DFT results

Ba₂GaZn₇ [P4̄m2, tetragonal] by DFT (r2SCAN) => unscreened plasma energy of free electrons 4.39 eV, least unscreened plasma energy over polarisations 3.39 eV, lowest plasmon 10.23 eV, plasmonic quality −ε1/ε2 at 633 nm 0.57, sunlight absorbed by an opaque piece 34 %, daylight through a 10 nm film 26 %
MgNi6Al8 [R-3] by DFT (r2SCAN) => unscreened plasma energy of free electrons 4.93 eV, least unscreened plasma energy over polarisations 4.36 eV, lowest plasmon 16.80 eV, sunlight absorbed by an opaque piece 45 %, daylight through a 10 nm film 36 %, width of hyperbolic range 0.00 eV
PdPt₈Y₃ [R3m, rhombohedral] by DFT (r2SCAN) => unscreened plasma energy of free electrons 3.67 eV, least unscreened plasma energy over polarisations 3.62 eV, plasmonic quality −ε1/ε2 at 633 nm 0.03, sunlight absorbed by an opaque piece 38 %, daylight through a 10 nm film 19 %, width of hyperbolic range 0.00 eV
LiRhAl2 [Fm-3m] by DFT (r2SCAN) => unscreened plasma energy of free electrons 7.35 eV, lowest plasmon 18.61 eV, plasmonic quality −ε1/ε2 at 633 nm 2.1, sunlight absorbed by an opaque piece 29 %, daylight through a 10 nm film 61 %, mean interband ε2 from 800 to 2500 nm 18